Crystal & Symmetry & Case & Method & Remark & Result \\
\hline
La3CSb(10-10) surface & P6_3/mmc & 18.1 Å thin film & DFT (PBEsol) & - & surface energy γ 0.6 J m⁻² \\
Ta2Nb2W7Mo & P3m1 & zirconium on the niobium site (ZrNb) (14-fold site), substituted fraction x = 1/6 & GAM & - & substitution energy E_sub 1.0 eV \\
BaAu2GaGe & P4/nmm & (100) surface, 9.2 Å film & HSE12s+SOC & doubtful: it includes the strain energy of another functional's geometry & surface energy γ 0.8 J m⁻² \\
Nb5Al & C2/m & gallium on the aluminum site (GaAl), substituted fraction x = 1/4 & DFT (r2SCAN) & - & unit-cell parameter a 4.487 Å; lattice parameter b 13.67 Å; lattice constant c 3.444 Å; average nearest-neighbor distance at the 14-coordinate dopant site 3.016 Å; relative variation of the volume per atom -0.223 % \\